{"formula": "Rb3Ba2PaO6", "sg": "C2/m", "xc": "r2SCAN", "electron occupation of the 5f subshell per protactinium atom": 1.5, "band center ε_5f − E_VBM of occupied Pa states [eV]": -0.99, "electron occupation of the 2p subshell per oxygen atom": 5.1, "band center ε_2p − E_VBM of occupied O states [eV]": -1.16}
{"formula": "C7H9N2O4P", "sg": "P-1, #2", "xc": "r2SCAN+rVV10", "electron occupation of the 2p subshell per carbon atom": 2.8, "band center ε_2p − E_VBM of occupied C states [eV]": -4.28, "electron occupation of the 1s subshell per hydrogen atom": 0.5, "band center ε_1s − E_VBM of occupied H states [eV]": -6.07, "electron occupation of the 3p subshell per phosphorus atom": 1.1, "band center ε_3p − E_VBM of occupied P states [eV]": -5.12}
{"formula": "La10Bi3Te3", "sg": "P-62m, #189", "xc": "r2SCAN+rVV10", "electron occupation of the 5d subshell per lanthanum atom": 2.3, "occupied La 5d band centre relative to EF [eV]": -1.63, "electron occupation of the 4f subshell per lanthanum atom": 0.1, "occupied La 4f band centre relative to EF [eV]": -1.60, "electron occupation of the 6s subshell per bismuth atom": 1.5, "occupied Bi 6s band centre relative to EF [eV]": -10.94}
{"formula": "CsZnAmTe3", "sg": "Cmcm, #63", "xc": "r2SCAN+rVV10", "electron occupation of the 5p subshell per cesium atom": 6.0, "occupied Cs 5p band centre relative to EF [eV]": -8.69, "electron occupation of the 3d subshell per zinc atom": 10, "occupied Zn 3d band centre relative to EF [eV]": -7.08, "electron occupation of the 6d subshell per americium atom": 2.1, "electron occupation of the 5f subshell per americium atom": 6.6}
{"formula": "ScGeMoO6", "sg": "P42nm", "xc": "r2SCAN+U", "electron occupation of the 3d subshell per scandium atom": 1.1, "band center ε_3d − E_VBM of occupied Sc states [eV]": -3.45, "electron occupation of the 4s subshell per germanium atom": 0.6, "band center ε_4s − E_VBM of occupied Ge states [eV]": -8.08, "electron occupation of the 4p subshell per germanium atom": 0.9, "band center ε_4p − E_VBM of occupied Ge states [eV]": -5.30}
{"formula": "CsFeMo2O8", "sg": "P-3, #147", "xc": "r2SCAN+U", "electron occupation of the 5p subshell per cesium atom": 6.0, "band center ε_5p − E_VBM of occupied Cs states [eV]": -5.53, "electron occupation of the 3d subshell per iron atom": 5.5, "band center ε_3d − E_VBM of occupied Fe states [eV]": -5.39, "electron occupation of the 4d subshell per molybdenum atom": 3.4, "band center ε_4d − E_VBM of occupied Mo states [eV]": -3.43}
{"formula": "MgHfF6", "sg": "R-3, #148", "xc": "r2SCAN", "electron occupation of the 5d subshell per hafnium atom": 1.4, "band center ε_5d − E_VBM of occupied Hf states [eV]": -2.20, "electron occupation of the 2p subshell per fluorine atom": 5.6, "band center ε_2p − E_VBM of occupied F states [eV]": -1.26}
{"formula": "C15H13N3O5SZn", "sg": "P-1, #2", "xc": "r2SCAN+rVV10", "electron occupation of the 2p subshell per nitrogen atom": 3.7, "band center ε_2p − E_VBM of occupied N states [eV]": -4.34, "electron occupation of the 1s subshell per hydrogen atom": 0.6, "band center ε_1s − E_VBM of occupied H states [eV]": -5.83, "electron occupation of the 3d subshell per zinc atom": 9.9, "band center ε_3d − E_VBM of occupied Zn states [eV]": -4.35}
{"formula": "MnFe3Rh4", "sg": "P4/mmm", "xc": "r2SCAN", "electron occupation of the 3d subshell per manganese atom": 5.5, "occupied Mn 3d band centre relative to EF [eV]": -2.79, "electron occupation of the 3d subshell per iron atom": 6.4, "occupied Fe 3d band centre relative to EF [eV]": -4.15, "electron occupation of the 4d subshell per rhodium atom": 8.4, "occupied Rh 4d band centre relative to EF [eV]": -3.14}
{"formula": "Cu5Au2Zn", "sg": "I4/mmm, #139", "xc": "r2SCAN", "electron occupation of the 3d subshell per copper atom": 9.8, "occupied Cu 3d band centre relative to EF [eV]": -2.89, "electron occupation of the 5d subshell per gold atom": 9.8, "occupied Au 5d band centre relative to EF [eV]": -4.86, "electron occupation of the 3d subshell per zinc atom": 10, "occupied Zn 3d band centre relative to EF [eV]": -7.69}
{"formula": "LaGeSbO6", "sg": "P312", "xc": "r2SCAN", "electron occupation of the 2p subshell per oxygen atom": 4.9, "band center ε_2p − E_VBM of occupied O states [eV]": -1.87}
{"formula": "Cs2Y2PaSe6", "sg": "C2/m, #12", "xc": "r2SCAN+rVV10", "electron occupation of the 4p subshell per selenium atom": 4.7, "band center ε_4p − E_VBM of occupied Se states [eV]": -3.06}
{"formula": "NaCuS2", "sg": "Pnnm, #58", "xc": "r2SCAN", "electron occupation of the 3d subshell per copper atom": 9.5, "band center ε_3d − E_VBM of occupied Cu states [eV]": -2.90, "electron occupation of the 3p subshell per sulfur atom": 4.8, "band center ε_3p − E_VBM of occupied S states [eV]": -2.18}
{"formula": "YOF", "sg": "Pnma, #62", "xc": "r2SCAN", "electron occupation of the 4d subshell per yttrium atom": 1.1, "band center ε_4d − E_VBM of occupied Y states [eV]": -2.57, "electron occupation of the 2p subshell per oxygen atom": 4.9, "band center ε_2p − E_VBM of occupied O states [eV]": -1.37, "electron occupation of the 2p subshell per fluorine atom": 5.6, "band center ε_2p − E_VBM of occupied F states [eV]": -3.94}
{"formula": "Zr5ZnSb2", "sg": "I4/mcm, #140", "xc": "r2SCAN", "electron occupation of the 5p subshell per antimony atom": 3.6, "occupied Sb 5p band centre relative to EF [eV]": -3.57}
{"formula": "SrYAgTe2Se", "sg": "Cmcm, #63", "xc": "r2SCAN+rVV10", "electron occupation of the 4d subshell per silver atom": 9.8, "band center ε_4d − E_VBM of occupied Ag states [eV]": -4.30, "electron occupation of the 4d subshell per yttrium atom": 1.9, "electron occupation of the 5s subshell per tellurium atom": 1.8, "band center ε_5s − E_VBM of occupied Te states [eV]": -10.72, "electron occupation of the 5p subshell per tellurium atom": 4.9}
{"formula": "Tl4As", "sg": "P4/nbm, #125", "xc": "r2SCAN+rVV10", "electron occupation of the 4p subshell per arsenic atom": 3.5, "occupied As 4p band centre relative to EF [eV]": -2.64}
{"formula": "BaLa7Mg5Nb3O24", "sg": "P1", "xc": "r2SCAN", "electron occupation of the 5p subshell per barium atom": 5.9, "band center ε_5p − E_VBM of occupied Ba states [eV]": -10.43, "electron occupation of the 5d subshell per lanthanum atom": 1.2, "band center ε_5d − E_VBM of occupied La states [eV]": -2.46, "electron occupation of the 4f subshell per lanthanum atom": 0.2, "band center ε_4f − E_VBM of occupied La states [eV]": -1.56}
{"formula": "V2Pt9Au", "sg": "P4/mmm, #123", "xc": "r2SCAN", "electron occupation of the 3d subshell per vanadium atom": 3.7, "occupied V 3d band centre relative to EF [eV]": -2.37, "electron occupation of the 5d subshell per platinum atom": 8.9, "occupied Pt 5d band centre relative to EF [eV]": -3.65, "electron occupation of the 5d subshell per gold atom": 9.7, "occupied Au 5d band centre relative to EF [eV]": -4.43}
{"formula": "Mn3Co4Al", "sg": "I4/mmm", "xc": "r2SCAN", "electron occupation of the 3d subshell per manganese atom": 5.8, "occupied Mn 3d band centre relative to EF [eV]": -2.15, "electron occupation of the 3d subshell per cobalt atom": 7.9, "occupied Co 3d band centre relative to EF [eV]": -1.78, "electron occupation of the 3p subshell per aluminum atom": 2.7, "occupied Al 3p band centre relative to EF [eV]": -3.50}
{"formula": "Ba4LaTi5O15", "sg": "C2/m, #12", "xc": "r2SCAN+U", "electron occupation of the 5p subshell per barium atom": 5.9, "occupied Ba 5p band centre relative to EF [eV]": -12.91, "electron occupation of the 5d subshell per lanthanum atom": 1.0, "occupied La 5d band centre relative to EF [eV]": -5.35, "electron occupation of the 4f subshell per lanthanum atom": 0.2, "occupied La 4f band centre relative to EF [eV]": -4.29}
{"formula": "YRu2RhB", "sg": "P4/mmm, #123", "xc": "r2SCAN", "electron occupation of the 2p subshell per boron atom": 2.4, "occupied B 2p band centre relative to EF [eV]": -3.95}
{"formula": "Ba7In2Se6F8", "sg": "C2/m, #12", "xc": "r2SCAN", "electron occupation of the 5p subshell per barium atom": 5.9, "band center ε_5p − E_VBM of occupied Ba states [eV]": -11.79, "electron occupation of the 5s subshell per indium atom": 1.0, "band center ε_5s − E_VBM of occupied In states [eV]": -5.80, "electron occupation of the 5p subshell per indium atom": 1.4, "band center ε_5p − E_VBM of occupied In states [eV]": -3.44}
{"formula": "K2Cu2CrTe4", "sg": "C2/m, #12", "xc": "r2SCAN+rVV10", "electron occupation of the 3p subshell per potassium atom": 6.0, "occupied K 3p band centre relative to EF [eV]": -14.42, "electron occupation of the 3d subshell per copper atom": 9.8, "occupied Cu 3d band centre relative to EF [eV]": -2.48, "electron occupation of the 3d subshell per chromium atom": 4.8, "occupied Cr 3d band centre relative to EF [eV]": -2.10}
{"formula": "UCl4F", "sg": "I4/m, #87", "xc": "r2SCAN+rVV10", "electron occupation of the 2p subshell per fluorine atom": 5.4, "band center ε_2p − E_VBM of occupied F states [eV]": -5.43}
{"formula": "LaPtAg", "sg": "Pnma, #62", "xc": "r2SCAN", "electron occupation of the 4d subshell per silver atom": 9.8, "occupied Ag 4d band centre relative to EF [eV]": -4.90}
{"formula": "Pb(XeF2)3(PF6)2", "sg": "C2/m, #12", "xc": "r2SCAN+rVV10", "electron occupation of the 5p subshell per xenon atom": 4.6, "band center ε_5p − E_VBM of occupied Xe states [eV]": -2.09, "electron occupation of the 2p subshell per fluorine atom": 5.5, "band center ε_2p − E_VBM of occupied F states [eV]": -2.77}
{"formula": "Ag5(AsO4)F2", "sg": "Amm2, #38", "xc": "r2SCAN", "electron occupation of the 2p subshell per oxygen atom": 5.0, "band center ε_2p − E_VBM of occupied O states [eV]": -3.95, "electron occupation of the 2p subshell per fluorine atom": 5.7, "band center ε_2p − E_VBM of occupied F states [eV]": -3.96}
{"formula": "Zr6AsS2", "sg": "Pnnm, #58", "xc": "r2SCAN", "electron occupation of the 3p subshell per sulfur atom": 4.5, "occupied S 3p band centre relative to EF [eV]": -5.79}
{"formula": "La5AlSe4", "sg": "I4/m", "xc": "r2SCAN+rVV10", "electron occupation of the 5d subshell per lanthanum atom": 2.1, "occupied La 5d band centre relative to EF [eV]": -2.76, "electron occupation of the 4f subshell per lanthanum atom": 0.2, "occupied La 4f band centre relative to EF [eV]": -2.21, "electron occupation of the 3p subshell per aluminum atom": 2.2, "occupied Al 3p band centre relative to EF [eV]": -0.87}
{"formula": "BaBeNpN3", "sg": "P-1, #2", "xc": "r2SCAN", "electron occupation of the 2p subshell per nitrogen atom": 4.0, "band center ε_2p − E_VBM of occupied N states [eV]": -2.79}
{"formula": "NaTl3Pa2Te6", "sg": "C2/m, #12", "xc": "r2SCAN+rVV10", "electron occupation of the 6s subshell per thallium atom": 1.9, "band center ε_6s − E_VBM of occupied Tl states [eV]": -5.11, "electron occupation of the 6p subshell per thallium atom": 1.0, "electron occupation of the 6d subshell per protactinium atom": 2.5, "electron occupation of the 5f subshell per protactinium atom": 1.8, "band center ε_5f − E_VBM of occupied Pa states [eV]": -0.65}